Simulation summary

crystal	symmetry	case	functional	remark	result
diamond cubic Si	Fd-3m	point defect O$_{Si}$, spin state with total moment 0 μB for defect charge 0 and 1 μB for defect charge -1	HISS + one-dimensional multiphonon theory with HSE06 coupling	it has rearranged away from the named sites; a lower electronic state was found; such values missed their lab check badly, and real capture can be far faster	electron-capture cross section of the 0 charge state at room temperature, direct multiphonon process 2.8e-15 cm²
4H-SiC	P6$_{3}$mc	(V$_{C}$–O$_{C}$) defect complex, C(h) and C(k) sites, total magnetization 0 μ_B (q = +2) and 1 μ_B (q = +1)	HISS + one-dimensional multiphonon theory with HSE06 coupling	from an extrapolated curve; other routes probably dominate; such values missed their lab check badly, and real capture can be far faster	electron-capture cross section of the +2 charge state at room temperature, direct multiphonon process 1.2e-22 cm²
monoclinic HfO2	P21/c	Sn on Hf's site next to interstitial H, net spin 0 μB at charge +1 and 1 μB at charge 0	HSE06 + one-dimensional multiphonon theory	one charge is never the lowest (negative U); from an extrapolated curve; near or past the s-wave limit, so it only shows fast capture; such values missed their lab check badly, and real capture can be far faster	electron-capture cross section of the +1 charge state at room temperature, direct multiphonon process 5.4e-13 cm²; electron-capture cross section of the +1 charge state at 150 K, direct multiphonon process 1.1e-12 cm²; electron-capture cross section of the +1 charge state at 450 K, direct multiphonon process 3.4e-13 cm²; nonradiative electron capture coefficient at room temperature, direct multiphonon emission, for a center initially in charge state +1 5e-06 cm³/s; thermal activation energy of σ$_{n}$ near 300 K, electron capture at q = +1 -0.03 eV
rutile TiO2	P42/mnm	Mn on Ti's site, net spin 3 μB at charge 0 and 4 μB at charge -1	HSE06 + one-dimensional multiphonon theory	depends on the cell's size; such values missed their lab check badly, and real capture can be far faster	electron-capture cross section of the 0 charge state at room temperature, direct multiphonon process 2.8e-17 cm²; electron-capture cross section of the 0 charge state at 150 K, direct multiphonon process 2e-17 cm²; electron-capture cross section of the 0 charge state at 450 K, direct multiphonon process 4e-17 cm²; nonradiative electron capture coefficient at room temperature, direct multiphonon emission, for a center initially in charge state 0 3.4e-10 cm³/s; thermal activation energy of σ$_{n}$ near 300 K, electron capture at q = 0 0.02 eV